{"compound": "amorphous HfSiO4", "system": "reaction Si-O + H2O → Si-OH + H-O of one molecule with one Si-O bond, at one 1.68 Å bond picked for a low product, with the attacked Si bonded to 4 O, and the leaving O to 2 Si at an angle of 130° to the bond", "method": "PBE0-D3(BJ) on r²SCAN+rVV10 geometries", "remark": "barely checked against measurements; a learned potential made the glass; other bonds change too; probably about 0.2 eV too low, to judge by coupled cluster on molecules; the search is unsure in glasses with a metal", "transition-state energy relative to the gas-phase molecule and pristine glass [eV]": 2.05}
{"compound": "NH2/NH-terminated amorphous Si3N4 (4.3 NH2/nm², 4.3 NH/nm²)", "system": "reaction N-H* + HfCl4 → N-HfCl3* + HCl at a full inhibitor layer of CF3COOH (bound by CF3COOH + NH2* → C2O2F3* + NH3; 3.4 per nm²), 1.16 nm² cell", "method": "optB88-vdW//r²SCAN+rVV10", "remark": "not checked against measurements; from a constrained structure, not a true saddle; its edge-sharing tetrahedra may be unusually reactive; one patch of a glass that a learned potential made; the slab has a lower form", "TS energy relative to separated reactants [eV]": 0.35, "surface reaction barrier starting from the adsorbed state [eV]": 1.35, "ΔE‡ shift of the TS level by the inhibitor (inhibited − uninhibited, best site on each) [eV]": 1.57}
{"compound": "a-SiCN:H (21 at.% H, Si46N32C26H28)", "system": "reaction Si-H + NH3 → Si-NH2 + H2 of one molecule with one Si-H bond, at one 1.49 Å bond picked for a low transition state, with the attacked Si bonded to 1 H and 3 C, and the leaving H to 1 Si", "method": "r²SCAN on r²SCAN+rVV10 geometries", "remark": "barely checked against measurements; the glass is a bond-switching model; other bonds change too; this glass's gap and easiest reactions may be those of defects; probably about 0.2 eV too low, to judge by coupled cluster on molecules; the highest of 2 saddles", "transition-state energy relative to the gas-phase molecule and pristine glass [eV]": 1.18, "reaction barrier measured from the molecule's most stable state beside the bond [eV]": 1.32}
{"compound": "a-SiO2 slab with 4.1 surface OH per nm²", "system": "reaction Mo(C6H6)2 → Mo(C6H6)* + C6H6, 1.45 nm² cell", "method": "optB88-vdW//r²SCAN+rVV10", "remark": "r2SCAN+rVV10 missed its lab check on barriers; a lower path may exist; a structure isn't fully relaxed; one patch of a glass that a learned potential made; the products lie above the transition state; the slab has a lower form", "TS energy relative to separated reactants [eV]": 0.43}
{"compound": "bare (100) face of TiN", "system": "reaction Ru(EtCp)2 → Ru(EtCp)* + EtCp* (Ru(EtCp)2 = bis(ethylcyclopentadienyl)ruthenium), 1.16 nm² cell", "method": "rev-vdW-DF2//r²SCAN+rVV10", "remark": "r2SCAN+rVV10 missed its lab check on barriers; a structure isn't fully relaxed", "TS energy relative to separated reactants [eV]": 1.28}
{"compound": "hydrogenated silicon nitride glass (SiN:H, H atomic fraction 20%) represented by Si44N62H26", "system": "reaction Si-N + CH3OH → Si-OCH3 + H-N of one molecule with one Si-N bond, at one 1.79 Å bond picked for a low transition state, with the attacked Si bonded to 1 H and 3 N, and the leaving N to 1 H and 2 Si at angles of 119° and 126° to the bond", "method": "r²SCAN+rVV10", "remark": "barely checked against measurements; the glass is a bond-switching model; probably about 0.2 eV too low, to judge by coupled cluster on molecules; includes a lasting rearrangement of the glass", "transition-state energy relative to the gas-phase molecule and pristine glass [eV]": 0.08}
{"compound": "bare W(110)", "system": "reaction Hf(NMe2)4 → Hf(NMe2)3* + NMe2* (Hf(NMe2)4 = tetrakis(dimethylamido)hafnium) at a full inhibitor layer of trichloro(propyl)silane (bound by Si(nPr)Cl3 → SiC3H7* + 3 Cl*; 1.3 per nm²), 1.48 nm² cell", "method": "optB88-vdW//r²SCAN+rVV10", "remark": "not checked against measurements; from a constrained structure, not a true saddle; the inhibitors move aside, over an unknown barrier", "TS energy relative to separated reactants [eV]": -1.31, "surface reaction barrier starting from the adsorbed state [eV]": 0.13, "ΔE‡ shift of the TS level by the inhibitor (inhibited − uninhibited, best site on each) [eV]": 1.65}
{"compound": "clean (0001) facet of Co", "system": "reaction [C5H14NSi]* + HfCl4 → Cl* + [C5H14NSi]HfCl3* at a full inhibitor layer of (dimethylamino)trimethylsilane (bound by SiMe3(NMe2) → SiC5H14N* + ½ H2; 2.0 per nm²), 1.47 nm² cell", "method": "rev-vdW-DF2//r²SCAN+rVV10", "remark": "not checked against measurements; the top may be a constrained point on the way into the layer", "TS energy relative to separated reactants [eV]": -0.39}
{"compound": "a-Al2O3 slab with 7.2 surface OH per nm²", "system": "reaction O-H* + MoO2Cl2 → O-MoO2Cl* + HCl at a full inhibitor layer of dichlorodimethylsilane (bound by SiMe2Cl2 + H* → SiC2H6Cl* + HCl; 3.6 per nm²), less one molecule per cell,, 1.11 nm² cell", "method": "optB88-vdW//r²SCAN+rVV10", "remark": "not checked against measurements; one patch of a glass that a learned potential made; the slab has a lower form", "TS energy relative to separated reactants [eV]": 0.52, "surface reaction barrier starting from the adsorbed state [eV]": 1.32, "ΔE, separated reactants → adsorbed products [eV]": 0.23, "reaction energy to the fully separated products, referenced to the separated reactants [eV]": -0.02}
{"compound": "hydroxylated monoclinic ZrO2(-111) with 4.5 bridging OH nm⁻²", "system": "reaction O-H* + Ru(EtCp)2 → O-Ru(EtCp)* + EtCpH (Ru(EtCp)2 = bis(ethylcyclopentadienyl)ruthenium) at a full inhibitor layer of (dimethylamino)trimethylsilane (bound by SiMe3(NMe2) + H* → SiC3H9* + C2H7N; 3.0 per nm²), less one molecule per cell,, 1.33 nm² cell", "method": "r²SCAN+rVV10", "remark": "not checked against measurements", "TS energy relative to separated reactants [eV]": 2.13, "surface reaction barrier starting from the adsorbed state [eV]": 3.18, "ΔE‡ shift of the TS level by the inhibitor (inhibited − uninhibited, best site on each) [eV]": 1.34, "ΔE, separated reactants → adsorbed products [eV]": 1.48, "reaction energy to the fully separated products, referenced to the separated reactants [eV]": 1.15}
{"compound": "a-TiO2 slab with 4.1 surface OH per nm²", "system": "reaction O-[C4H12NSi]* + MoO2Cl2 → O-MoOCl2(O[C4H12NSi])* at a full inhibitor layer of bis(dimethylamino)dimethylsilane (bound by SiMe2(NMe2)2 + H* → SiC4H12N* + C2H7N; 2.0 per nm²), less one molecule per cell,, 1.46 nm² cell", "method": "rev-vdW-DF2//r²SCAN+rVV10", "remark": "not checked against measurements; one patch of a glass that a learned potential made", "TS energy relative to separated reactants [eV]": 0.01, "surface reaction barrier starting from the adsorbed state [eV]": 0.84, "ΔE, separated reactants → adsorbed products [eV]": -0.95}
{"compound": "a-HfO2 slab with 6.7 surface OH per nm²", "system": "reaction O-H* + HfCp(NMe2)3 → O-Hf(C5H5)(NMe2)2* + HNMe2 (HfCp(NMe2)3 = (cyclopentadienyl)tris(dimethylamido)hafnium) at a full inhibitor layer of butylphosphonic acid (bound by BuPO3H2 + OH* → PC4H10O3* + H2O; 3.3 per nm²), 1.19 nm² cell", "method": "HSE06-D3(BJ)//r²SCAN+rVV10", "remark": "not checked against measurements; from a constrained structure, not a true saddle; one patch of a glass that a learned potential made", "TS energy relative to separated reactants [eV]": 4.04, "surface reaction barrier starting from the adsorbed state [eV]": 4.94, "ΔE‡ shift of the TS level by the inhibitor (inhibited − uninhibited, best site on each) [eV]": 5.79}
{"compound": "bare Ru(0001)", "system": "reaction HfCp(NMe2)3 → C11H22HfN3* + H* (by C-H scission; HfCp(NMe2)3 = (cyclopentadienyl)tris(dimethylamido)hafnium) at a full inhibitor layer of trimethoxy(propyl)silane (bound by Si(nPr)(OMe)3 → SiC6H15O3* + ½ H2; 1.9 per nm²), less one molecule per cell,, 1.57 nm² cell", "method": "r²SCAN+rVV10", "remark": "not checked against measurements", "TS energy relative to separated reactants [eV]": -1.36, "surface reaction barrier starting from the adsorbed state [eV]": 0.65, "ΔE‡ shift of the TS level by the inhibitor (inhibited − uninhibited, best site on each) [eV]": 1.69, "ΔE, separated reactants → adsorbed products [eV]": -2.19}
{"compound": "bare GaN(10-10) slab with one Sc replacing the nearest like top-layer atom that is not bonded to the active site", "system": "reaction NH3(g) → NH2* + H* (dissociative adsorption; NH2 goes to the Ga atom and H to the N atom) at two bonded surface atoms (bare Ga and bare N), 1.32 nm² cell", "method": "r²SCAN+rVV10", "remark": "this method missed its lab check on barriers", "transition state energy with respect to the isolated reactants [eV]": -0.67, "reverse reaction barrier [eV]": 2.16}
{"compound": "H/Si(100)-(2×1) at one H per dimer atom", "system": "reaction MoO2Cl2 → MoOCl2* + O*, 1.18 nm² cell", "method": "optB88-vdW//r²SCAN+rVV10", "remark": "r2SCAN+rVV10 missed its lab check on barriers; a spin crossing wasn't calculated; a structure isn't fully relaxed; the path was followed in a higher electronic state", "TS energy relative to separated reactants [eV]": 0.60}
{"compound": "clean (111) facet of Cu", "system": "reaction Hf(OtBu)4 → C16H35HfO4* + H* (by C-H scission; Hf(OtBu)4 = tetrakis(tert-butoxo)hafnium) at a full inhibitor layer of 3-hexyne (bound by hexyne → C6H9* + ½ H2; 2.7 per nm²), 1.48 nm² cell", "method": "r²SCAN+rVV10", "remark": "not checked against measurements; the inhibitors move aside, over an unknown barrier", "TS energy relative to separated reactants [eV]": 1.53, "surface reaction barrier starting from the adsorbed state [eV]": 2.58, "ΔE‡ shift of the TS level by the inhibitor (inhibited − uninhibited, best site on each) [eV]": 1.87, "ΔE, separated reactants → adsorbed products [eV]": 0.57}
{"compound": "organosilicate glass (SiCOH) with one methyl group to three Si (modelled as Si30C10O55H30)", "system": "reaction Si-O + HF → Si-F + H-O of one molecule with one Si-O bond, at one 1.63 Å bond picked for a low transition state, with the attacked Si bonded to 4 O, and the leaving O to 2 Si at an angle of 127° to the bond", "method": "r²SCAN on r²SCAN+rVV10 geometries", "remark": "barely checked against measurements; the glass is a bond-switching model; probably about 0.2 eV too low, to judge by coupled cluster on molecules", "transition-state energy relative to the gas-phase molecule and pristine glass [eV]": 0.71, "reaction barrier measured from the molecule's most stable state beside the bond [eV]": 1.16}
{"compound": "silicon (amorphous, hydrogenated, 10 at.% H, cell formula H12Si108)", "system": "reaction Si-Si + NH3 → Si-NH2 + H-Si of one molecule with one Si-Si bond, at one 2.37 Å bond picked as typical, with the attacked Si bonded to 4 Si, and the leaving Si to 4 Si at angles of 90°, 96° and 116° to the bond", "method": "rev-vdW-DF2 on r²SCAN+rVV10 geometries", "remark": "barely checked against measurements; a learned potential made the glass; some cells of the glass have a lower form; probably about 0.2 eV too low, to judge by coupled cluster on molecules; the highest of 2 saddles", "transition-state energy relative to the gas-phase molecule and pristine glass [eV]": 2.59}
{"compound": "Si0.5Ge0.5(100)-(2×1) slab with one H adsorbed on each atom of the surface dimers", "system": "reaction Si-H* + SiH3Me → Si-SiH2Me* + H2 (SiH3Me = methylsilane), 1.22 nm² cell", "method": "ωB97M-V//r²SCAN+rVV10 with a CCSD(T) cluster correction", "remark": "r2SCAN+rVV10 missed its lab check on barriers; one random arrangement of the alloy; other bonds change too", "TS energy relative to separated reactants [eV]": 2.31}
{"compound": "hydrogenated amorphous silicon carbonitride (SiCN:H) with 39% H (modelled as Si36N22C28H54)", "system": "reaction Si-C + HCl → Si-Cl + H-C of one molecule with one Si-C bond, at one 1.89 Å bond picked for a low transition state and for a low product, with the attacked Si bonded to 1 H, 1 N and 2 C, and the leaving C to 1 H and 3 Si at angles of 90°, 110° and 146° to the bond", "method": "r²SCAN on r²SCAN+rVV10 geometries", "remark": "barely checked against measurements; the glass is a bond-switching model; probably about 0.2 eV too low, to judge by coupled cluster on molecules; the highest of 2 saddles", "transition-state energy relative to the gas-phase molecule and pristine glass [eV]": 0.60, "reaction barrier measured from the molecule's most stable state beside the bond [eV]": 0.82}
{"compound": "a-Ta2O5 slab with 4.7 surface OH per nm²", "system": "reaction [C6H5N]H* + Hf(NMe2)4 → [C6H5N]Hf(NMe2)3* + HNMe2 (Hf(NMe2)4 = tetrakis(dimethylamido)hafnium) at a full inhibitor layer of aniline (bound by aniline + OH* → C6H6N* + H2O; 3.9 per nm²), less one molecule per cell,, 1.27 nm² cell", "method": "optB88-vdW//r²SCAN+rVV10", "remark": "not checked against measurements; from a constrained structure, not a true saddle; one patch of a glass that a learned potential made; the slab has a lower form; the true top may be higher", "TS energy relative to separated reactants [eV]": -0.43, "surface reaction barrier starting from the adsorbed state [eV]": 0.57}
{"compound": "otherwise H-covered 4H-SiC(0001) with bilayer steps", "system": "reaction SiH2(g) + CH3* → CH2(SiH3)* (insertion in a surface bond) at a surface C atom at a step's edge, a neighbouring C bears H, 2.62 nm² cell", "method": "ωB97M-V//r²SCAN+rVV10", "remark": "not checked against measurements; a structure isn't fully relaxed", "transition state energy with respect to the isolated reactants [eV]": 0.75}
{"compound": "amorphous Hf2Si2O5N2", "system": "reaction Si-O + H2O → Si-OH + H-O of one molecule with one Si-O bond, at one 1.59 Å bond picked as typical, with the attacked Si bonded to 4 O, and the leaving O to 1 Si and 1 Hf at an angle of 129° to the bond", "method": "rev-vdW-DF2 on r²SCAN+rVV10 geometries", "remark": "barely checked against measurements; a learned potential made the glass; probably about 0.2 eV too low, to judge by coupled cluster on molecules; the search is unsure in glasses with a metal; the attacked bond doesn't fully break", "transition-state energy relative to the gas-phase molecule and pristine glass [eV]": 2.01}
{"compound": "phosphosilicate glass (PSG) with P:Si = 1:8 (Si32P4O74 model)", "system": "reaction Si-O + HBr → Si-Br + H-O of one molecule with one Si-O bond, at one 1.63 Å bond picked for a low transition state, with the attacked Si bonded to 4 O, and the leaving O to 2 Si at an angle of 127° to the bond", "method": "rev-vdW-DF2 on r²SCAN+rVV10 geometries", "remark": "barely checked against measurements; the glass is a bond-switching model; probably about 0.2 eV too low, to judge by coupled cluster on molecules", "transition-state energy relative to the gas-phase molecule and pristine glass [eV]": 0.61, "reaction barrier measured from the molecule's most stable state beside the bond [eV]": 0.84}